Calculated properties

α-Al2O3, Bi at the Al position, N_defect = 1e20 cm^-3, charge state +2, free-carrier scattering omitted | r2SCAN + T-matrix and Boltzmann transport (remark: this method missed its lab check on dopants that give free carriers; the defect's scattering is probably a little low; may not be converged in the phonon mesh) | in-plane (⊥ c) lattice thermal conductivity at 300 K: 24.5 W/(m K) | lattice contribution to the thermal conductivity in the c direction at 300 K: 25.4 W/(m K)
GaN, interstitial B atom (B_i), charge +1, no free-carrier scattering, 1e20 defects/cm³, averaged over directions | r2SCAN + T-matrix and Boltzmann transport (remark: this method missed its lab check on dopants that give free carriers; the defect's scattering is probably a little low) | LTC at 300 K with the defect modelled as massless and altering only the interatomic force constants: 126 W/(m K)